gaseous SiMeCl3, name: trichloro(methyl)silane
functional: ωB97M-V//ωB97X-D3(BJ)
remark: not checked against measurements
VIE: 11.57 eV
first adiabatic ionization energy: 10.74 eV
vertical detachment energy of the anion: 2.42 eV

loss of one H atom from adsorbed CH3NCH2 to the Mo(110) surface, leaving CH3NCH* and H*
functional: RPBE//rev-vdW-DF2
activation barrier relative to the adsorbed reactant: 0.38 eV
E_TS relative to the gas-phase reactant: -1.22 eV

bare (110) face of tungsten, reaction C4H7O* + H2 → butanal + H* at a full inhibitor layer of butanal (bound by butanal → C4H7O* + ½ H2; 4.0 per nm²), simulation cell cross-section 1.48 nm²
functional: optB88-vdW//r2SCAN+rVV10
remark: r2SCAN+rVV10 missed its lab check on layers' densities and losses
reaction energy from the separated reactants to the adsorbed products: -0.76 eV
overall energy change of reaction from isolated reactants to isolated products: 1.43 eV
overall energy change from isolated reactants to isolated products (with annealing of the surface): 1.20 eV
energy required to desorb the gaseous product: 2.19 eV

(101) surface of α-cristobalite SiO2 with a single-silanol density of 4.9 nm⁻², N atom (in C16H41HfN4; bonded to 2 C and Hf; N-C 1.45 to 1.46 Å, N-Hf 2.03 Å; one of 2 alike) of reacted Hf(NEt2)4 (turned into C16H41HfN4 (with H from the slab, on O)), areal coverage of 0.61 per square nanometer
functional: HSE06 ΔSCF on r2SCAN+rVV10 geometries
remark: not checked against measurements; other products may be lower
core-level N 1s binding-energy shift (relative to N bonded to 2 C and Hf in gaseous Hf(NEt2)4): -0.16 eV

Cl-passivated Si(100)-2×1 with each dimer atom bonded to one Cl, reaction Cl* + AsH3 → AsH2* + HCl, 1.18 nm² supercell, gas pressure 10 Pa
functional: transition-state theory on HSE06-D3(BJ)//r2SCAN+rVV10
remark: r2SCAN+rVV10 missed its lab check on sticking probabilities
Arrhenius activation energy of the reaction from the adsorbed state at 250 °C: 0.96 eV
log10 of the surface reaction rate constant relative to the adsorbed state, k in s⁻¹, T = 250 °C: 1.4
common logarithm of the rate coefficient for the reverse process (per second) at 250 °C: 8.6
lg of the reactive collision probability at the surface at 250 °C: -11.5

amorphous In-Ga oxide (In:Ga = 1:5), O atom (neighbours Ga at 1.84 Å (which has 4 O), Ga at 1.90 Å (5 O), Ga at 2.00 Å (5 O)), defect-free, quenched sample 2
functional: HSE06 ΔSCF on r2SCAN geometries
remark: not checked against measurements; a learned potential made the glass
O 1s core-level binding energy shift relative to the O average in the defect-free film: 0.00 eV

Cl substituting for Si at the metastable form of the coincidence interface of C54 TiSi2(001) with N-terminated wurtzite AlN(000-1), one solute atom per 0.79 nm², matched at 4:9 surface cells, rotated by 0.1°, AlN strained by 2.5% and 1.9%, with a the shortest axis and c the longest
functional: RPBE
remark: the same calculation in r2SCAN missed its lab check; an idealized interface, with no sites tried inside the AlN; the clean interface may be only metastable; the conductor would break within itself first; includes a transfer of charge that parted faces wouldn't have
change in ideal work of separation per segregant atom, Rice-Wang thermodynamic model, segregant on the AlN fracture surface (negative if embrittling): 0.13 eV

V_O near the a-SiO2/a-InGaZnO4 interface, site in the amorphous InGaZnO4 film, 4.2 Å off interface 1, bonds to 1 gallium and 2 indium
functional: r2SCAN
remark: one site in one model; shallow levels aren't counted; a nearby site is lower; a lower state of another sort isn't counted; a lower structure may be missing
stable defect charge from VBM to CBM of amorphous InGaZnO4: 2 e